{"compound": "NiSnSbO₆", "space_group": "C2/c, monoclinic", "method": "r²SCAN+U", "elastic constant C11 [GPa]": 278, "elastic constant C12 [GPa]": 134, "elastic constant C13 [GPa]": 91.6, "elastic constant C22 [GPa]": 312, "elastic constant C23 [GPa]": 97.2, "elastic constant C33 [GPa]": 179}
{"compound": "LiLa2IrO6", "space_group": "P21/c", "method": "r²SCAN", "elastic constant C46 [GPa]": 2.0}
{"compound": "Mg₃RhGa₂", "space_group": "Immm, orthorhombic", "method": "r²SCAN", "elastic constant C44 [GPa]": 22.6, "elastic constant C55 [GPa]": 58.3, "elastic constant C66 [GPa]": 47.7}
{"compound": "C₁₆H₁₁NO₂", "space_group": "P-1, triclinic", "method": "r²SCAN+rVV10", "elastic constant C44 [GPa]": 26.3, "elastic constant C55 [GPa]": 13.8, "elastic constant C66 [GPa]": 8.7, "elastic constant C14 [GPa]": 4.2, "elastic constant C15 [GPa]": 7.0, "elastic constant C16 [GPa]": 0.7}